Computed values

We ran Meep, on PBEsol on SnTa3 (space group No. 223) (gap: HSE06) and found that its mask's difference in best focus between two pitches is 7.1 nm and its contrast of the mask's dense lines is 94.2 %.
We ran Meep, on PBEsol on SnInIr4Hf2 (space group No. 123) (gap: HSE06) and found that its mask's difference in best focus between two pitches is 7.2 nm and its contrast of the mask's dense lines is 93.3 %.
We ran Meep, on r2SCAN with the gap of HSE06 on GeSeS (space group No. 14) (gap: HSE06) and found that its mask's difference in best focus between two pitches is 7.8 nm and its contrast of the mask's dense lines is 99.5 %.
When Sn7Mn5 (space group No. 107) (gap: HSE06) is calculated with an index that was given by hand (remark: with an index that was given by hand), the mask's difference in best focus between two pitches is 8.1 nm, the thickness for an optical density of 3 at 193 nm is 48 nm, the contrast of the mask's dense lines is 93.5 %, the film's refractive index n at 193 nm is 1.60 and the film's extinction coefficient k at 193 nm is 2.24.
When Rh7Ag2In8 (space group I4/mmm) (gap: HSE06) is calculated with Meep, on PBEsol, the mask's difference in best focus between two pitches is 5.7 nm and the contrast of the mask's dense lines is 96.8 %.
When Cu2LuLi2Te4 (space group No. 164) (gap: HSE06) is calculated with Meep, on r2SCAN+D4, the mask's difference in best focus between two pitches is 5.8 nm and the contrast of the mask's dense lines is 96.2 %.